1. rhombohedral NaN3: PET-MAD-S 1.6 (machine-learned potential) ΔEf -0.18 eV/atom [measured: formation enthalpy = 21.25 kJ/mol (298 K)]
2. Mg3P2 [No. 164]: PET-OMat-S (machine-learned potential) ΔEf -0.65 eV/atom [measured: Mg3P2 (Ia-3): formation enthalpy = -464.6 kJ/mol (298 K, relative to white phosphorus)]
3. Hf2VN3 [No. 164]: rev-vdW-DF2 (remark: doubtful: it includes the strain energy of another functional's geometry) ΔEf -1.79 eV/atom
4. TaHfWC3 [I4mm]: DFT-PBEsol ΔEf -0.52 eV/atom
5. ZrTiGe2 [No. 166]: DFT-PBEsol ΔEf -0.67 eV/atom
6. PtSnO2 [R-3m]: DFT (LDA) (remark: doubtful: it includes the strain energy of another functional's geometry) ΔEf -0.86 eV/atom
7. HgBe2P2 [No. 164]: DFT-PBEsol ΔEf -0.02 eV/atom
8. VMoSi [No. 216]: PBE+rVV10L ΔEf 0.41 eV/atom